Simulation summary

formula & space group & system & functional & result \\
\hline
rhombohedral MoVCr2O6 & R3 & - & r²SCAN+U & effective density of valence states at 300 K 1e+21 per cm³; distance to the next valence band of its spin 0.02 eV; distance to the valence top of the other spin 1.10 eV \\
Y2NiTe & Cmcm & - & r2SCAN & interband ε2 (0.5 eV) 37; interband ε2 (0.75 eV) 18; interband ε2 (1 eV) 12; interband ε2 (1.25 eV) 12; interband ε2 (1.5 eV) 14; interband ε2 (2 eV) 11 \\
orthorhombic MnLuLiO3 & Cmcm & - & r²SCAN+U & electron density of states mass 0.50 m_e; effective density of conduction states at 300 K 8.9e+18 per cm³; distance to the next conduction band of its spin 1.27 eV; hole mass 9.5 m_e; hole density of states mass 14 m_e; effective density of valence states at 300 K 1.3e+21 per cm³ \\
monoclinic AgNa2F6 & P2_1/c & - & r2SCAN & energy above hull 4 meV/atom; cohesive energy 3.06 eV/atom; density 3.51 g/cm³ \\
orthorhombic Al2Pd5Si & Pbam & - & r2SCAN & nearest neighbours (Pd–Si) 2.38 Å; nearest neighbours (Pd–Al) 2.54 Å \\
Au6AlGe2 & C2/m & - & r2SCAN & states at the Fermi level per eV per atom of its element (Au 5d) 0.097; states at the Fermi level per eV per atom of its element (Al 3p) 0.35; states at the Fermi level per eV per atom of its element (Ge 4s) 0.070; states at the Fermi level per eV per atom of its element (Ge 4p) 0.46 \\
monoclinic Ni5Ge3 & C2/c & - & r2SCAN & elastic constant (C11) 274 GPa; elastic constant (C12) 121 GPa; elastic constant (C13) 127 GPa; elastic constant (C22) 300 GPa; elastic constant (C23) 127 GPa; elastic constant (C33) 273 GPa \\
rhombohedral Pd2Ba3 & R-3 & - & r2SCAN & shear modulus 10.4 GPa; Young's modulus 26.7 GPa; Poisson ratio 0.29; density 5.81 g/cm³; hydrostatic bulk modulus 20.3 GPa; universal anisotropy index 0.22 \\
rhombohedral ReK3TeO8 & R3m & - & HSE06 & calculated least direct gap 4.85 eV; calculated band gap with spin-orbit coupling 4.79 eV; calculated least direct gap with spin-orbit coupling 4.83 eV \\
Ca3Zn2P4 & C2/m & - & r2SCAN & permittivity at 633 nm (ε1) 13; permittivity at 633 nm (ε2) 2.0 \\
Y4Au2Zn & R-3m & - & r2SCAN & interband ε2 (3 eV) 8.1; interband ε2 (5 eV) 5.7 \\
CsPTeO5 & P-1 & - & r²SCAN shifted to the HSE06 gap & refractive index at long wavelengths 1.74; electronic permittivity 3.03; refractive index at 589 nm 1.77; birefringence at long wavelengths 0.131; birefringence at 589 nm 0.147; Abbe number 37 \\
monoclinic Au2MnF8 & P2_1/c & - & HSE06 & calculated least direct gap 2.64 eV; calculated band gap with spin-orbit coupling 2.69 eV \\
tetragonal Pt2MoTi & P4/mmm & - & r2SCAN & plasma frequency 5.58 eV; rms Fermi velocity 6.00 ×10⁵ m/s; resistivity times mean free path 9.89 ×10⁻¹⁶ Ω m²; lowest plasma frequency 5.26 eV; highest plasma frequency 6.19 eV; resistivity times mean free path along best axis 8.83 ×10⁻¹⁶ Ω m² \\
rhombohedral UTl2KBr6 & R3 & - & r²SCAN+U & energy above hull 35 meV/atom; density 4.82 g/cm³ \\
Cd4OS3 & Pmn21 & - & r²SCAN shifted to the HSE06 gap & calculated onset above band gap 0.06 eV; onset of direct absorption at 10 per μm 3.07 eV; direct absorption at 589 nm 4.8 per μm; efficiency of an ideal solar cell 0.5 μm thick by direct absorption 25.7 % \\
double perovskite RuHoSr2O6 & - & 99Ru Mössbauer parameters & r2SCAN & isomer shift against Ru metal (Ru) 0.08 mm/s; quadrupole coupling (Ru) 0.04 mm/s; field gradient Vzz (Ru) 0.48 ×10²¹ V/m²; field gradient's asymmetry (Ru) 0.93 \\
Ba2AgAu6Bi & C2/m & - & r2SCAN & absorption of a small sphere in water (400 to 700 nm) 23 μm²/μm³; absorption of a small sphere in water (700 to 1350 nm) 4.5 μm²/μm³ \\
monoclinic La5S7 & C2/m & - & r²SCAN+rVV10 & volume 26.8 Å³ per atom \\
orthorhombic Ca2GeS4 & Pnma & - & HSE06 & calculated band gap 3.71 eV \\
hexagonal RbGaH2P2O6 & P6_3mc & - & r2SCAN & mean Bader charge (Rb) 0.90 e; mean Bader charge (Ga) 2.15 e; mean Bader charge (H) -0.59 e; mean Bader charge (P) 3.68 e; mean Bader charge (O) -1.54 e \\
tetragonal Ga2AgIr2 & P4/mbm & - & r2SCAN & formation energy -0.27 eV per atom \\
Sr4Ga2O7 & P21/c & - & r2SCAN & distance to the next valence band 0.00 eV \\
tetragonal YSrS2 & P4/mmm & - & r2SCAN & daylight through a 10 nm film 90 %; width of hyperbolic range 0.00 eV; mean interband ε2 from 800 to 2500 nm 0.25 \\